DFT results

According to B3LYP-D4/C-PCM with 12 explicit outer waters, aqueous [In(C5H7O2)(H2O)4]²⁺ (octahedral, singlet, ligand bound by 2 carbonyl O; ligand, in any protonation state: acetylacetonate) has a mean bond length from In to the ligand's carbonyl O of 2.162 Å, an average In–Ow bond distance of 2.204 Å, a number of H-bonds donated to outer-shell waters of 8 and a number of H-bonds accepted from outer-shell waters of 3.